{"formula": "HfGeSi", "sg": "F222, orthorhombic", "xc": "PBEsol", "mean density of states in a window of roughly ±0.2 eV centred on EF [states/eV per atom]": 0.306}
{"formula": "W3MoO12", "sg": "Amm2", "case": "+2.4% uniaxial strain along [010], other dimensions held", "xc": "r2SCAN", "calculated energy gap [eV]": 0.6}